Simulation summary

(101) surface of α-cristobalite SiO2 with 4.9 Q³ silanols/nm², band of the symmetric Ru-C stretch of CH bonded to two C and Ru (one mode per cell) at the reacting site after the step O-H* + RuCp2 → O-Ru(C5H5)* + CpH, 1.6 nm² supercell by PBEsol (remark: not checked against measurements; the product may have lower forms; less sure, as it couples to atoms that were held) → infrared intensity (per cell, field normal to the surface) 9.2 km/mol
Si(110), with one H on each top Si atom, band of the symmetric C-H stretch of CH3 bonded to Si (3 modes per cell) at the reacting site after the step Si-H* + SiMe3(NMe2) → Si-SiMe3* + HNMe2, 1.3 nm² cell by PBEsol (remark: not checked against measurements; the product may have lower forms) → infrared intensity (per cell, field normal to the surface) 7.5 km/mol